Compound	Method	Remark	Log10 of the tunnelling current at breakdown [A/cm²]
10 µm thick 3C-C layer with a doping concentration of 2 × 10¹⁵ cm⁻³	VASP (mBJ)	an upper limit	-20
20 um 2H-BP with 3E15/cm3 doping	Quantum ESPRESSO (PBE)	an upper limit	-20